r2SCAN predicts that an ordered alloy with Mn on 1 of 16 W sites in W [Im-3m] (neutral W15Mn cell of symmetry Pm-3m, in tension along [100], other stresses relaxed) has a volume change (at 15% tensile strain) of 4.9 %, a volume change (at 17.5% tensile strain) of 5.1 % and a volume change (at 20% tensile strain) of 4.9 %.

r²SCAN+rVV10 predicts that the reaction O-InEt2* + H2O → O-InEt(OH)* + C2H6 (co-reactant's ligand exchange; following O-H* + InEt3 → O-InEt2* + C2H6; the grafted In is bonded to one O and one OH of the surface) on (101) face of α-cristobalite (SiO<sub>2</sub>) bearing 4.9 single silanols (≡Si–OH) per square nanometre (1.63 nm² surface cell) (remark: charges from the smooth valence density) has a Bader charge of the reacting In atom at the transition state of 1.55 e and a Bader charge of the reacting C atom at the transition state of -0.40 e.

PBEsol ΔSCF on HSE06 geometries predicts that a Hf atom (bonded to 5 O at 1.96 to 2.40 Å; 1.8 Å from the defect's centre; 1.3 Å into the monoclinic HfO2 from the interface) at an O vacancy (charge -2; 2.5 Å into the monoclinic HfO2 from the interface) in a stack of monoclinic HfO2(001) on amorphous SiO2 (remark: atoms' shifts narrowly missed their lab check; one small model of the interface; the frozen core made Hf's shifts 21% too large in test molecules) has a core-level Hf 4f binding-energy shift (relative to the same atom without the defect) of -2.15 eV, an initial-state part of the Hf 4f shift (relative to the same atom without the defect) of -1.37 eV and a final-state (screening) part of the Hf 4f shift (relative to the same atom without the defect) of -0.78 eV.

LAK on r²SCAN geometries gives a Ga atom (bonded to 5 O; to 4 O without the defect; 3.68 Å from the defect) at an O vacancy holding one H (charge -1; as H on metal; the missing O was bonded to 3 In and 1 Ga; nearest metals Ga at 1.9 Å, In at 2.4 Å, In at 2.6 Å, In at 2.7 Å and In at 3.1 Å) in amorphous ternary oxide containing indium and gallium in a mole ratio of 1 to 1 (remark: such values missed their lab check; a learned potential made the glass; it may ionize in a larger cell; metals trap two of the electrons, and in HSE06 such forms are almost never as stable as charge +1; includes a lasting rearrangement of the glass; the sign means little, as η is near 1) a quadrupole coupling C_Q of ⁷¹Ga of 18.2 MHz.

DD-r²SCAN predicts that a nearest-neighbor N<sub>O</sub>–Mg<sub>Sc</sub> pair in cubic scandium sesquioxide (lowest formation energy configuration for each q) (remark: not checked against measurements) has a relaxation volume (charge +3, Fermi level at the valence band top) of 7.3 Å³ and a relaxation volume (charge +3, Fermi level at the conduction band bottom) of 11.2 Å³.

B3LYP-D4/C-PCM gives the second transition state in the aqueous oxidation of the Si-Si bond of SiH-Si under the dimer of a nine-atom cage cut from Si(100) and capped with H (a cluster model of silicon) by peracetic acid (3 further explicit waters, etchant at 1 mol/L, multistep oxidation; at this point: Si-O forms, Si-Si breaks and O-O breaks) a Si-Si distance (bond to the leaving group) of 2.446 Å, a magnitude of the imaginary frequency of 469 cm-1, a Si-O distance (forming bond) of 2.604 Å and an angle between the forming bond and the bond to the leaving group of 42 degrees.

DD-PBE0 on HSE06 geometries gives La on Zr's site next to Ti on Hf's site in HfZrO4 [Pc] (polar orthorhombic phase, Hf and Zr in alternate (001) planes, charge 0, spin 1/2, about C1 symmetry) (remark: a lower, rearranged state exists) a net spin on all the Hf atoms of 0.00 electrons, a net spin on all the La atoms of 0.02 electrons, a net spin on all the O atoms of 1.03 electrons, a net spin on all the Ti atoms of -0.02 electrons and a net spin on all the Zr atoms of -0.02 electrons.

r²SCAN+rVV10 predicts that an O atom (bonded to H and O, and to Cu of the surface; one of 2 alike) of intact adsorbed H2O2 on bare Cu(100) slab (adsorbate coverage of 0.99 per nm²) (remark: at best metastable, as a reacted form is lower) has a bond length O-H of 0.97 Å, a bond length O-O of 1.51 Å, a bond length O-Cu (to the surface) of 2.19 Å and a height above the adsorbate-free surface's top heavy atom of 2.2 Å.

r²SCAN+rVV10 predicts that SiH<sub>2</sub>I<sub>2</sub> adsorption on NH<sub>2</sub>- and H-covered Si(100)-2×1, one NH<sub>2</sub> and one H per dimer, all NH<sub>2</sub> on the same side of the row (coverage 0.85 per nm², reacted: split into SiH2I (on N) and I (unbound), 1 I-Si bond opened) (remark: not checked against measurements; other products may be lower) has a reactive adsorption energy from the gas (negative if exothermic) of -0.69 eV.

DD-PBE0 on HSE06 geometries predicts that a nearest-neighbor N<sub>i</sub>–Ge<sub>Al</sub> pair in AlN (aluminium nitride) (charge -1, spin 1/2, about Cs symmetry, nucleus: N with 3 Al at 1.83 to 1.91 Å and 1 Ge at 2.03 Å, 2.03 Å from the atom with the most spin) (remark: this charge is never the stable one) has an isotropic ¹⁴N hyperfine coupling a of 40.9 MHz, an axial ¹⁴N hyperfine coupling b (A∥ = a + 2b) of 7.24 MHz, a quadrupole coupling eQVzz/h of ¹⁴N of 1.62 MHz and a net spin on the atom (in its Voronoi cell) of 0.145 electrons.

r2SCAN predicts that polar Pca2₁ orthorhombic Hf<sub>0.5</sub>Zr<sub>0.5</sub>O<sub>2</sub> ((011) thin film, in-plane biaxial strain +2%, one Hf<sub>16</sub>Zr<sub>16</sub>O<sub>64</sub> quasirandom supercell, homogeneous ferroelectric switching along the Pbcm path in which O²⁻ penetrates the cation planes) (remark: not checked against measurements) has a switching barrier of 161.1 meV per formula unit and a spontaneous polarization (half the charge switched along c) of 72.7 μC/cm².

rev-vdW-DF2 predicts that Ir(CH<sub>2</sub>CHCH<sub>2</sub>)<sub>3</sub>* dissociation to Ir(CH<sub>2</sub>CHCH<sub>2</sub>)<sub>2</sub>(CH<sub>2</sub>CCH<sub>2</sub>)* + H* on O/Ir(111) with 7.4 O atoms/nm² (1.61 nm² surface supercell) (remark: this method missed its lab check on clean surfaces' barriers; the barrier may be far too high, as the path may not begin at the reactant's lowest pose) has an activation barrier from the adsorbed reactant of 0.77 eV.